GGA-PBEsol run on Cu3Ir (space group Pm-3m) finished: ΔH_mix from the Fm3̄m end members Ir and Cu = 128.0 meV atom⁻¹, Hill-averaged Poisson ratio = 0.361, longitudinal wave velocity of the polycrystalline aggregate = 4.822 km/s, polycrystalline shear wave velocity = 2.246 km/s, Debye temperature (elastic) = 327.9 K